First-principles data

Formula	Symmetry	Case	Functional	Remark	Net magnetic moment [μB/atom]
Fe7CoPdNi5	P4mm, No. 99	-0.5% biaxial strain in the (001) plane	PBEsol	-	1.63
BiNiPbO5	C2/m, No. 12	-	PBE+U	-	0.23
MnVN2	R-3m	-2% uniaxial strain along [11-20]	PBE	-	0.82
MnFeNi2	P4/mmm, No. 123	-	r2SCAN	-	2.02
CuSiO3	R32, No. 155	-	PBEsol	doubtful	0.20
NiZn5O6	P3m1, No. 156	+2% biaxial strain in the (0001) plane	PBEsol	-	0.17
Ca2ZrVO6	P4/mmm, No. 123	-	HSE06	doubtful	0.10
Mn2HgSn	Pmmm, No. 47	+1.5% biaxial strain in the (100) plane	PBE	-	0.00
YGdCuO4	Cmcm, No. 63	-	PBEsol	-	1.00
CoAg	Pm-3m, No. 221	-	PBEsol	-	0.84
SrFe2ZrO6	P4/mmm	at 16 GPa	HSE06	-	0.20
ordered MnS0.8Se0.2	Cm, No. 8	on the lattice of Cd5S4Se	PBEsol	-	2.50